DFT results

Cl_O in a-InGaZnO4 was studied in HSE06 (remark: a learned potential made the glass; not checked against measurements), where its O vacancy filling energy standard deviation across sites (½Cl2 as the source, initial charge 0, final charge +1, Fermi energy at the CBM) equals 0.57 eV and its O vacancy filling energy standard deviation across sites (½Cl2 as the source, initial charge +2, final charge +1, Fermi energy at the CBM) equals 0.56 eV.

Within HSE06, a single F-for-O substitution in an amorphous oxide with cation composition In:Ga:Zn = 2:1:3 (remark: a learned potential made the glass; not checked against measurements; the sites that gave a value needn't be typical) is found to have an O vacancy filling energy standard deviation across sites (½F2 as the source, initial charge +2, final charge +1, Fermi energy at the CBM) of 0.45 eV.

a substitutional chlorine impurity (Cl_O) in an amorphous oxide of In and Ga in the atomic ratio 3:1 was studied in HISS (remark: a learned potential made the glass; not checked against measurements; the sites that gave a value needn't be typical), where its O vacancy filling energy standard deviation across sites (½Cl2 as the source, initial charge 0, final charge +1, Fermi energy at the CBM) equals 0.46 eV.

Within HSE06, F on O's site in amorphous In-Ga-Zn oxide (In:Ga:Zn = 4:2:3) (remark: a learned potential made the glass; not checked against measurements) is found to have an O vacancy filling energy standard deviation across sites (½F2 as the source, initial charge 0, final charge +1, Fermi energy at the CBM) of 0.29 eV.

Within HSE06, a single F-for-O substitution in an amorphous oxide with cation composition In:Ga:Zn = 5:1:6 (remark: a learned potential made the glass; not checked against measurements) is found to have an O vacancy filling energy standard deviation across sites (½F2 as the source, initial charge 0, final charge +1, Fermi energy at the CBM) of 0.49 eV.

Within DD-PBE0, a substitutional nitrogen impurity (N_O) in an amorphous oxide of In and Zn in the atomic ratio 2:1 (remark: a learned potential made the glass; not checked against measurements, and a related check on crystals missed) is found to have an O vacancy filling energy standard deviation across sites (½N2 as the source, initial charge +2, final charge -1, Fermi energy at the CBM) of 0.93 eV.

Within r2SCAN, a single N-for-O substitution in an amorphous oxide with cation composition In:Ga:Zn = 2:1:1 (remark: a learned potential made the glass; not checked against measurements, and a related check on crystals missed) is found to have an O vacancy filling energy standard deviation across sites (½N2 as the source, initial charge 0, final charge -1, Fermi energy at the CBM) of 0.55 eV and an O vacancy filling energy standard deviation across sites (½N2 as the source, initial charge +2, final charge -1, Fermi energy at the CBM) of 0.60 eV.

Within HSE06 (relaxed in HSE06), a single N-for-O substitution in an amorphous oxide with cation composition In:Ga:Zn = 1:3:2 (remark: a learned potential made the glass; not checked against measurements, and a related check on crystals missed) is found to have an O vacancy filling energy standard deviation across sites (½N2 as the source, initial charge 0, final charge -1, Fermi energy at the CBM) of 0.58 eV and an O vacancy filling energy standard deviation across sites (½N2 as the source, initial charge +2, final charge -1, Fermi energy at the CBM) of 0.61 eV.

Within HISS, a single Cl-for-O substitution in an amorphous oxide with cation composition In:Ga:Zn = 2:1:2 (remark: a learned potential made the glass; not checked against measurements) is found to have an O vacancy filling energy standard deviation across sites (½Cl2 as the source, initial charge 0, final charge +1, Fermi energy at the CBM) of 0.41 eV and an O vacancy filling energy standard deviation across sites (½Cl2 as the source, initial charge +2, final charge +1, Fermi energy at the CBM) of 0.60 eV.